Calculated properties

We ran BLYP on MgCu2SiSeTe3 in Cm (+0.75% (001) biaxial strain) and found that its elastic strain energy is 0.557 meV/atom and its direction-averaged in-plane stress σ_ip (positive for tension) is 0.430 GPa.
We ran SevenNet-l3i5 (machine-learned potential) on Rb2PdF5 in P4/mmm (-2.4% (100) biaxial strain) and found that its elastic strain energy is 4.500 meV/atom and its direction-averaged in-plane stress σ_ip (positive for tension) is -1.521 GPa.
We ran PET-MAD-S 1.6 (machine-learned potential) on BaSrAg2P2 in P-3m1 (-3.6% biaxial strain in the (0001) plane, other dimensions held) and found that its elastic strain energy is 34.75 meV/atom and its direction-averaged in-plane stress σ_ip (positive for tension) is -6.805 GPa.
When YHBr2 in P63/mmc (+2.4% (0001) biaxial strain) is calculated with PET-MAD-S 1.6+D3(BJ) (machine-learned potential), the elastic strain energy is 9.806 meV/atom and the direction-averaged in-plane stress σ_ip (positive for tension) is 2.859 GPa.